Calculated properties

r²SCAN run on tellurium in P3121, shear strain of +1.5% between the [0001] and [1-100] directions finished: calculated lowest direct bandgap = 0.561 eV; vs measured: unstrained Te (hexagonal, P3121): band gap 0.33 eV
r2SCAN+D3(BJ) run on barium osmium bismuth oxide Ba2OsBiO6 in R-3, ε = +1.5% along [1-100], all other strain components zero (remark: not the ground state) finished: max. atomic spin moment ms = 1.630 μB, energy difference ΔE with respect to the unstrained lattice = 2.089 meV/atom, uniaxial stress (tension positive) = 2.994 GPa